r2SCAN meta-GGA gives Ca4PdO6 [R-3c] a rms displacement along one axis at 0 K (Ca) of 0.047 Å, a rms displacement along one axis at 0 K (Pd) of 0.029 Å and a rms displacement along one axis at 0 K (O) of 0.058 Å.